First-principles data

disilicon dinitride oxide in Imm2, orthorhombic was studied in PBE+U (remark: doubtful), where its direction-averaged hole mass m_h (harmonic mean) equals 2.181 m0. Within LDA, Pb2ZrSnO6 in R3m is found to have a direction-averaged hole mass m_h (harmonic mean) of 0.816 m0. Within AM05, ScLuAl2O6 in I-42m, tetragonal is found to have a direction-averaged hole mass m_h (harmonic mean) of 1.042 m0. Hf2SiN4 in I-42d, tetragonal (biaxially strained by -1.2% in the (001) plane) was studied in GGA-PBE, where its direction-averaged hole mass m_h (harmonic mean) equals 0.985 m0, its strain energy equals 4.076 meV per atom and its average in-plane normal stress (+ tensile, − compressive) equals -4.243 GPa. β-lithium arsenate (ε_[001] = -1.2%, uniaxial) was studied in LDA, where its direction-averaged hole mass m_h (harmonic mean) equals 2.748 m0. Within GGA-PBE, ordered Hf0.75Zr0.25O2 in C2/m, monoclinic (biaxially strained by -3% in the (001) plane) is found to have a direction-averaged hole mass m_h (harmonic mean) of 3.571 m0, a strain energy of 21.97 meV per atom and an average in-plane normal stress (+ tensile, − compressive) of -9.341 GPa. Ga2AlN3 in P3m1, trigonal (ε_[11-20] = -2%, uniaxial) was studied in GGA-PBEsol, where its direction-averaged hole mass m_h (harmonic mean) equals 0.596 m0, its strain energy equals 4.329 meV per atom and its longitudinal stress in uniaxial tension (+) or compression (−) equals -6.217 GPa. Within GGA-PBEsol, In2GaAlO6 in R3 is found to have a direction-averaged hole mass m_h (harmonic mean) of 1.937 m0.